Computed values

cubic Nb3Cr3N (space group #227) was studied in r2SCAN meta-GGA, where its μ_0M_s equals 0.083 T and its spin polarization ratio at the Fermi level equals 42 %.
Within r2SCAN+rVV10, rhombohedral Na3CeU3Se8 (space group #166) is found to have a μ_0M_s of 0.25 T and a spin polarization ratio at the Fermi level of 100 %.
hexagonal Mo2Mn3Fe (space group #194) was studied in r2SCAN meta-GGA, where its μ_0M_s equals 0.11 T and its spin polarization ratio at the Fermi level equals -16 %.
Within r2SCAN meta-GGA, orthorhombic Ca6Au2In (space group #71) is found to have a μ_0M_s of 0.004 T and a spin polarization ratio at the Fermi level of -5 %.
TaV2Ru (space group F-43m) was studied in r2SCAN meta-GGA, where its μ_0M_s equals 0.15 T and its spin polarization ratio at the Fermi level equals -56 %.
monoclinic MgUI6 (space group #15) was studied in r2SCAN+rVV10, where its μ_0M_s equals 0.072 T.
tetragonal Ba4GeP (space group #123) was studied in r2SCAN meta-GGA, where its μ_0M_s equals 0.048 T and its spin polarization ratio at the Fermi level equals 79 %.
Within r2SCAN+U, monoclinic Sr2MnNpO6 (space group #14) is found to have a μ_0M_s of 0.50 T.
monoclinic NbFe2Pd6 (space group #12) was studied in r2SCAN meta-GGA, where its μ_0M_s equals 0.61 T and its spin polarization ratio at the Fermi level equals -25 %.
orthorhombic CeY2Pb7 (space group #65) was studied in r2SCAN meta-GGA, where its μ_0M_s equals 0.041 T and its spin polarization ratio at the Fermi level equals 11 %.
Within r2SCAN+rVV10, orthorhombic La4SiSbN (space group #63) is found to have a μ_0M_s of 0.074 T and a spin polarization ratio at the Fermi level of 43 %.
RbCu2RhCl8 (space group P-3) was studied in r2SCAN+rVV10, where its μ_0M_s equals 0.085 T.